| formula | symmetry | functional | formation energy from the elements [eV per atom] |
|---|---|---|---|
| AlGa<sub>4</sub>Mg | No. 187 | r2SCAN meta-GGA | 0.01 |
| NaTl3Ce2S6 | C2/m | r2SCAN+rVV10 | -1.39 |
| ErSi | No. 63 | r2SCAN meta-GGA | -0.90 |
| Zn<sub>2</sub>MgF<sub>6</sub> | No. 162 | r2SCAN meta-GGA | -2.97 |
| CoAs2O6 | P-31m | r2SCAN+U | -1.44 |
| Ga<sub>3</sub>AgCu<sub>4</sub>La<sub>2</sub> | No. 115 | r2SCAN meta-GGA | -0.38 |
| Cu<sub>2</sub>YO<sub>4</sub> | No. 15 | r2SCAN meta-GGA | -1.91 |
| Ag<sub>3</sub>Y | No. 59 | r2SCAN meta-GGA | -0.25 |
| NiZrMg<sub>14</sub> | No. 187 | r2SCAN meta-GGA | 0.05 |
| LaRbF<sub>4</sub> | No. 123 | r2SCAN meta-GGA | -3.98 |
| La3MnS6 | Cmc21 | r2SCAN+rVV10 | -2.05 |
| Ni<sub>2</sub>Co | No. 8 | r2SCAN meta-GGA | 0.02 |
| InPbCl<sub>3</sub> | No. 148 | r2SCAN+rVV10 | -1.22 |
| ScCo2P2 | I4/mmm | r2SCAN meta-GGA | -0.98 |
| MgZn2-type Os<sub>2</sub>Pr | - | r2SCAN meta-GGA | -0.06 |
| TaAsPCl<sub>13</sub> | No. 36 | r2SCAN+rVV10 | -1.19 |
| Ni<sub>6</sub>La<sub>12</sub>Ge | No. 204 | r2SCAN meta-GGA | -0.29 |
| HfCoRuGa | F-43m | r2SCAN meta-GGA | -0.54 |
| Sn<sub>2</sub>CuCa<sub>2</sub> | No. 12 | r2SCAN meta-GGA | -0.60 |
| IrRh<sub>2</sub>Ca<sub>8</sub> | No. 8 | r2SCAN meta-GGA | -0.26 |
| NiRh<sub>2</sub>Ge | No. 69 | r2SCAN meta-GGA | -0.29 |
| RaSe<sub>3</sub> | No. 113 | r2SCAN+rVV10 | -1.22 |
| Cs<sub>10</sub>Po<sub>4</sub>S | No. 87 | r2SCAN+rVV10 | -1.13 |
| NaCr2PaO8 | I-4m2 | r2SCAN meta-GGA | -2.51 |